{"formula": "V2O3F3", "sg": "P1", "xc": "Boltzmann equation in the hybrid HSE06", "remark": "without scattering by spins", "κL,max/κL,min (HSE06, 300 K)": 1.52, "phonon thermal conductivity κph at 300 K in the direction of poorest heat conduction, calculated with HSE06 [W/m-K]": 3.67, "direction-averaged lattice thermal conductivity κ_lat at 300 K from the HSE06 phonon BTE [W/m-K]": 4.72}